1. tetragonal Li4IClBr2 [I-4]: HSE06 (remark: doubtful: it includes the strain energy of another functional's geometry) excess enthalpy over a mechanical mixture of I-42d Li2ClBr and I-42d Li2IBr 7.653 meV per atom